First-principles data

When the recoil ejection of SiO2 from the surface of Si₀.₅Ge₀.₅(100)-(2×1) with one H on each dimer atom, then O added at 1.6 per nm² (kick along the outward normal to the group SiO2 as a whole with ligands that it shared with its neighbours, which has 1 Si-Si, 1 Si-Ge and 2 O-Si bonds to the surface and whose Si lies 2.70 Å below the highest atom, 1.22 nm² cell at 0 K) is calculated with r²SCAN molecular dynamics (remark: not checked against measurements; it passes close to another atom; the threshold for a recoil of one of its atoms alone could be quite different), the threshold recoil energy (at which the Si leaves as SiO) is 13.0 eV.

We ran rev-vdW-DF2 on the reaction Ta(Cp)* → Ta* + (Cp)* on Si-terminated TaSi2(10-12) precovered with 15.7 Si per nm² (1.53 nm² cell) (remark: the layer has a lower arrangement that the search missed; the layer is metastable; DFT didn't follow the whole path) and found that its Ta-C distance in the transition state (breaking bond) is 2.55 Å, its magnitude of the transition state's imaginary frequency (rigid slab) is 148 cm-1, its net Bader charge on the adsorbate in the transition state is 0.45 e and its zero-point correction to the forward barrier is -0.10 eV.

We ran r²SCAN on r²SCAN+rVV10 geometries on reacted MoOCl4 (split into Cl4Mo (on N and Ta) and O (on Ta)) on clean, distorted cubic TaN(100) surface (coverage 0.65 per nm²) (remark: the thin slab distorts; the surface is metastable, as it has a lower form; other products may be lower) and found that its work function with the adsorbate is 4.84 eV.

We ran rev-vdW-DF2 on an ordered monolayer of the amine C18H39N (R-NH2 → RNH2*, R = octadecyl) on clean Al(111) single-crystal surface (3.63 molecules per nm², 1 per cell) (remark: not checked against measurements) and found that its work function of the uncoated surface is 4.28 eV.

When densified a-SiO₂ with one extra Rh atom (mean over cells' lowest sites) is calculated with r²SCAN+rVV10 on r²SCAN geometries (remark: not checked against measurements; the glass is a bond-switching model; inside a band), the transition level above valence band (+3/+2) is -0.72 eV.

When CoCp2 adsorbed on fluorinated β-Ga2O3(010), with 2.9 terminal F and 8.7 bridging F per nm² (coverage 0.73 per nm², intact) is calculated with r²SCAN+rVV10 (remark: the surface is metastable, as it has a lower form; a bond of the surface opens), the shortest bond from adsorbate C to surface Ga is 2.05 Å, the largest change in Co-C bond length on adsorption is -0.086 Å, the largest change in C-C bond length on adsorption is 0.084 Å and the largest change in C-H bond length on adsorption is 0.020 Å.

We ran LDA on rutile TiO2 with 1 Er for Ti and 1 F for O in 8 formula units (lowest arrangement found, stress-free, space group Cm, the ideal rutile cell's axes a ≤ b) (remark: not checked against measurements; functionals disagree on how polar it is; undoped rutile TiO2 comes out much too soft; includes local shifts around the defects) and found that its mean polar displacement of Ti along a is 0.034 Å and its mean polar displacement of Ti along b is 0.034 Å.

When Hf on Al's site next to interstitial O in alpha-Al2O3 (space group R-3c) (charge 0, spin 1/2, about C1 symmetry, nucleus: Al with 7 O at 1.88 to 2.12 Å, 1.98 Å from the atom with the most spin) is calculated with HSE (remark: this charge is never the stable one), the net spin on the atom (in its Voronoi cell) is -0.006 electrons, the net s spin on the atom (in its PAW sphere) is -0.003 electrons and the net p spin on the atom (in its PAW sphere) is -0.003 electrons.

When Hf substituting for Al in 2H-aluminum nitride (charge -1, spin 1, about Cs symmetry, nucleus: Al with 4 N at 1.87 to 1.91 Å, 3.35 Å from the atom with the most spin) is calculated with HSE (remark: the ground state is unsure; the isotropic part lacks core polarization), the isotropic ²⁷Al hyperfine coupling a is 17.9 MHz and the axial ²⁷Al hyperfine coupling b (A∥ = a + 2b) is 0.92 MHz.

We ran GGA-PBEsol on the Zn_5 cluster on Ru(0001) with a 1/4 ML (2×2) O overlayer in hcp hollow sites (lowest form found, unreacted with the surface) (remark: the same calculation in r2SCAN+rVV10 missed its lab check; a larger cell may hold a lower, longer shape; rests on an intact structure that is metastable against reacting with the surface) and found that its binding energy per atom against isolated adatoms (positive if bound) is 0.21 eV, its energy to detach one atom as an isolated adatom is 0.34 eV, its energy per atom relative to the bulk metal is -0.06 eV, its binding energy per atom against free atoms (positive if bound) is 1.64 eV and its energy to split into adsorbed clusters of 3 and 2 atoms is 0.38 eV.

We ran rev-vdW-DF2 on gaseous OsOF5 (from the crystal with space group Pna21, 4 formula units per primitive cell) and found that its dipole moment is 1.49 D, its lowest harmonic wavenumber is 154 cm-1, its mean Os-O bond length is 1.696 Å and its mean Os-F bond length is 1.881 Å.

We ran harmonic transition-state theory on rev-vdW-DF2 on the reaction MoBr4* → MoBr3* + Br* on Mo(110) precovered with 14.3 Al per nm² (1.12 nm² cell) (remark: this method missed its lab check on clean surfaces' barriers; may be too fast, as any rise to the separated fragments isn't counted) and found that its log10 of the reaction probability per collision from the gas (300 °C) is 0.0.

When an O atom (bonded to 3 Ga; 2.74 Å from the defect) at an O vacancy with one H 3.9 Å away (charge -1; as H on metal; the missing O was bonded to 2 Ga and 1 Zn; the metals nearest to the vacant site are Ga at 1.3 Å, Ga at 2.1 Å, In at 2.1 Å, Ga at 3.3 Å and Ga at 3.4 Å) in amorphous In-Ga-Zn-O (In:Ga:Zn = 1:2:1) is calculated with r²SCAN (remark: such values missed their lab check; a learned potential made the glass; metals trap two of the electrons, and in HSE06 such forms are almost never as stable as charge +1), the quadrupole coupling C_Q of ¹⁷O is 4.66 MHz and the field-gradient asymmetry η is 0.39.

We ran LAK on r²SCAN geometries on an O atom (bonded to 4 In; 2.66 Å from the defect) at interstitial H (charge -1; as H on metal; nearest metals In at 1.9 Å, In at 1.9 Å, In at 2.4 Å, In at 3.1 Å and In at 3.2 Å) in indium gallium oxide (amorphous, 3 In per 1 Ga) (remark: such values missed their lab check; a learned potential made the glass; usually not the lowest form at this charge; the sign means little, as η is near 1) and found that its quadrupole coupling C_Q of ¹⁷O is -1.62 MHz.

When an O atom (bonded to 2 Si at 1.67 to 1.68 Å with an angle of 168°; 1.7 Å from the defect's centre; 2.5 Å into the amorphous SiO2 from the Si/SiO2 interface at the channel's upper face) at interstitial H (charge +1; 1.0 Å into the amorphous SiO2 from the Si/SiO2 interface at the channel's upper face) in a stack of ZrO₂/SiO₂/Si(001) is calculated with HSE06 ΔSCF (remark: atoms' shifts narrowly missed their lab check; one small model of the interface), the core-level O 1s binding-energy shift (relative to the mean line inside the amorphous SiO2 on the channel's upper face without the defect) is 0.85 eV.

We ran r²SCAN with semicore states on an O atom (bonded to 2 In and 2 Ga at 1.88 to 2.25 Å) in amorphous In-Ga-Zn-O (In:Ga:Zn = 2:1:2) (defect-free, quenched sample 7) (remark: such values missed their lab check; a learned potential made the glass) and found that its quadrupole coupling C_Q of ¹⁷O is -2.00 MHz.

We ran r²SCAN on Pd on In's site in InAl7N8 (space group Cm) (an ordered alloy) (remark: the spin is unsure) and found that its unpaired electrons (charge +2) is 1, its unpaired electrons (charge +1) is 2, its unpaired electrons (charge 0) is 3, its unpaired electrons (charge -1) is 2, its unpaired electrons (charge -2) is 1 and its unpaired electrons (charge -3) is 0.0.

We ran LC-ωPBE-D3(BJ)/SMD//B3LYP-D4 on F⁻-mediated splitting of TaO(OH)₂-OTaO(OH)₂ (Ta₂O₅ model cluster) at its Ta–O bond under aqueous conditions (no further explicit waters, etchant at 1 mol/L, a path on which the metal first binds the new group) (remark: this method missed its lab check; the change with temperature is unreliable; the metal has fewer neighbors than in many solids, so may react far more easily than its film; the metal may hold too few waters; with so few waters the barrier may be far off; ωB97M-V's barriers on metals are below measured ones; forms with a further bridge, which can be much lower, were left out) and found that its log10 of the Eyring rate per bond in s⁻¹ (80 °C, 1 mol/L of etchant) is 0.5.

We ran HSE06 ΔSCF on r²SCAN geometries on a pair made of Mg substituting for Ga and the H interstitial in zincblende gallium phosphide (charge 0, atom: P with 1 H at 1.41 Å and 3 Ga at 2.37 to 2.38 Å, 1.4 Å from the defect) (remark: such values missed their lab check, which had only other elements; one k-point can split like atoms by about 0.3 eV) and found that its core-level P 2p binding-energy shift (relative to the perfect crystal) is 0.81 eV.

When the reaction Si-N + HBr → Si-Br + H-N of one molecule with one Si-N bond in Si₄O₅N₂ with an amorphous structure (at one 1.75 Å bond picked for a low transition state, with the attacked Si bonded to 2 O and 2 N, and the leaving N to 3 Si at angles of 115° and 129° to the bond, at the transition state) is calculated with r²SCAN+rVV10 (remark: a learned potential made the glass; the attacked bond doesn't fully break), the imaginary wavenumber with the rest of the glass held still is 511 cm-1, the distance from the attacked Si to the leaving N is 1.82 Å, the distance from the attacked Si to the molecule's Br is 3.29 Å, the distance from the molecule's Br to the transferred H is 1.72 Å and the distance from the leaving N to the transferred H is 1.30 Å.

We ran HSE06 on r²SCAN geometries on Mn-doped β-Ga₂O₃ (C2/m, 4.17% of Ga sites substituted, 1.6×10²¹ cm⁻³) (periodic array of neutral dopants, site beside 6 O, at the undoped r2SCAN lattice, site symmetry m, no spin-orbit coupling) (remark: not checked against measurements; another form is close in energy, and other methods may prefer it) and found that its calculated mean energy of the second-lowest majority-spin Mn d level in the gap (above the valence band edge) is 4.03 eV, its calculated bottom of the second-lowest majority-spin Mn d level in the gap (above the valence band edge) is 4.00 eV, its calculated top of the second-lowest majority-spin Mn d level in the gap (above the valence band edge) is 4.06 eV, its filling of the second-lowest majority-spin Mn d level in the gap is 0.0 % and its share on Mn of the second-lowest majority-spin Mn d level in the gap is 67 %.

When the gas-phase ion-pair formation e⁻ + WCl4(OiPr)2 → WCl4(OiPr)⁻ + OiPr⁺ (rearranged) + e⁻ is calculated with ωB97M-V//ωB97X-D3(BJ) (remark: not checked against measurements; far from the other functionals), the thermochemical threshold energy at 0 K is 5.43 eV.

We ran LAK on r²SCAN geometries on a Zn atom (neighbours O at 1.94, 1.96, 2.03 and 2.19 Å; nearest metal Zn at 3.08 Å; 7.52 Å from the defect) at an O vacancy holding one H (charge 0; as H on metal; the missing O was bonded to 2 In and 2 Zn; nearest metals In at 2.0 Å, Zn at 2.1 Å, Zn at 2.3 Å, In at 2.6 Å and Zn at 2.7 Å) in indium zinc oxide (amorphous, 1 In per 3 Zn) (remark: a learned potential made the glass; it may ionize in a larger cell; this form is never the stable one in HSE06) and found that its net s spin on the atom (in its PAW sphere) is 0.004 electrons, its net p spin on the atom (in its PAW sphere) is 0.003 electrons and its net d spin on the atom (in its PAW sphere) is 0.002 electrons.

When a pair made of B substituting for Si and Mg substituting for Si in beta-silicon nitride (charge 0, spin 1/2, about C1 symmetry, nucleus: B with 3 N at 1.48 to 1.50 Å, part of the defect, 2.75 Å from the atom with the most spin) is calculated with HSE, the quadrupole coupling eQVzz/h of ¹¹B is 3.41 MHz, the field-gradient asymmetry η is 0.08, the net spin on the atom (in its Voronoi cell) is 0.000 electrons and the net p spin on the atom (in its PAW sphere) is -0.003 electrons.

When an In atom (neighbours O at 2.03, 2.12, 2.20, 2.22 and 2.25 Å; nearest metal Zn at 3.14 Å; 2.03 Å from the defect) at an O vacancy with one H 2.4 Å away (charge 0; as H on metal; the missing O was bonded to 2 In, 1 Ga and 1 Zn; the metals nearest to the vacant site are In at 2.0 Å, In at 2.0 Å, In at 2.6 Å, In at 3.3 Å and Ga at 3.5 Å) in amorphous In-Ga-Zn-O (In:Ga:Zn = 5:1:3) is calculated with LAK on r²SCAN geometries (remark: a learned potential made the glass; the structure isn't a minimum in HSE06; it may ionize in a larger cell; this form is never the stable one in HSE06), the net s spin on the atom (in its PAW sphere) is 0.032 electrons, the net p spin on the atom (in its PAW sphere) is 0.028 electrons and the net d spin on the atom (in its PAW sphere) is 0.009 electrons.

We ran PBEsol ΔSCF on r²SCAN geometries on a pair made of a substitutional B atom and a substitutional Si atom in cubic diamond (carbon) (charge +1, atom: C with 1 B at 1.53 Å and 3 C at 1.53 to 1.61 Å, 1.5 Å from the defect) (remark: such values missed their lab check; one k-point can split like atoms by about 0.3 eV; less sure, as charge may have moved towards the hole) and found that its core-level C 1s binding-energy shift (relative to the perfect crystal) is 0.39 eV.

We ran optB88-vdW//rev-vdW-DF2 on Al(CH3CH(CH2)CH3)2I adsorbed on Al-terminated D023-ZrAl3(110) (remark: the same calculation in rev-vdW-DF2 missed its lab check on binding energies; some starts fell apart, so it may be short-lived) and found that its harmonic free energy of adsorption at 10 Pa (200 °C) is -0.17 eV, its harmonic free energy of adsorption at 10 Pa (300 °C) is 0.13 eV and its harmonic free energy of adsorption at 10 Pa (400 °C) is 0.43 eV.

We ran r²SCAN+rVV10 on the band of the rock of CH3 bonded to N (the 2nd highest in wavenumber of 3 such; one mode per cell) at the reacting site before the step NMe2* + H* → HNMe2 (earlier: HNMe2 dissociates at a bond to H) on uncovered (111) face of iridium (1.0 nm² cell) (remark: not checked against measurements) and found that its infrared intensity (per cell, field normal to the surface) is 0.0 km/mol.

When W on Zr's site in monoclinic ZrO2 (space group P21/c) (charge 0, spin 1, about C1 symmetry, nucleus: Zr with 7 O at 2.05 to 2.28 Å, 3.44 Å from the atom with the most spin) is calculated with r²SCAN on HSE06 geometries (remark: not checked against measurements), the quadrupole coupling eQVzz/h of ⁹¹Zr is -21.0 MHz.

We ran HISS on a pair made of C substituting for O and the Cu interstitial in alpha-quartz silica (space group P3₂21) (net spin 1 μB at charge 0 and 0 μB at charge -1, in a metastable form at charge -1) and found that its mass-weighted displacement ΔQ between the charge states (0/-1) is 2.08 amu^½ Å and its largest displacement of an atom between the charge states (0/-1) is 0.24 Å.

We ran G0W0@ωB97X-D3(BJ)//ωB97X-D3(BJ) on gaseous Zr(NH2)4 (name: tetraamidozirconium) (remark: not checked against measurements) and found that its binding energy of occupied level 7 (counted from the highest, with levels of like energy grouped) is 25.2 eV and its binding energy of occupied level 8 (counted from the highest, with levels of like energy grouped) is 36.3 eV.

When a pair made of Ge substituting for Si and a Si antisite on the C site in 4H-silicon carbide (on the hexagonal site of Si and the quasi-cubic site of C, net spin 1 μB at charge +1 and 0 μB at charge 0) is calculated with HISS + one-dimensional multiphonon theory with HSE06 coupling (remark: the same atoms are lower as another defect; the carrier changes its orbital on the way; from an extrapolated curve; near or past the s-wave limit, so it only shows fast capture; such values missed their lab check badly, and real capture can be far faster), the direct multiphonon capture cross-section at 300 K (hole capture at charge 0) is 3.3e-14 cm².